Calculated properties

At the r²SCAN level, the recoil ejection of TiO from the surface of initially bare TiN(100), then modified (N replaced by 2 O: 1.4 per nm²) (kick along the outward normal to the group TiO as a whole with ligands that it shared with its neighbours, which has 4 Ti-N and 4 O-Ti bonds to the surface and whose Ti lies 2.24 Å below the highest atom, 0.71 nm² cell at 0 K) shows a mean Bader charge of the Ti bonded to it (before the kick) of 1.83 e.